Task: estimate the GGA-PBEsol result for Ni2CoFe (No. 47).
Answer: mean density of states in a window of roughly ±0.2 eV centred on EF 0.870 states/eV per atom, mean Fermi velocity ⟨vF⟩ 2.873 10⁵ m/s, spin polarization near EF -63.64 %, largest atomic spin magnetic moment 2.614 Bohr magnetons, isotropically averaged Drude plasma energy 6.035 eV and (ρλ)_avg over directions 7.430 10⁻¹⁶ Ω m²

Q: What does r²SCAN give for TaNbCo6 (P4/mmm) (+2% uniaxial strain along [100])?
A: The mean density of states in a window of roughly ±0.2 eV centred on EF is 0.848 states/eV per atom.